Task: estimate the LDA result for the Tb1 Tl3(111) surface (Pm-3m) (thickness t = 5.4 Å) (remark: not the ground state).
Answer: magnetization M 1.41 μ_B/atom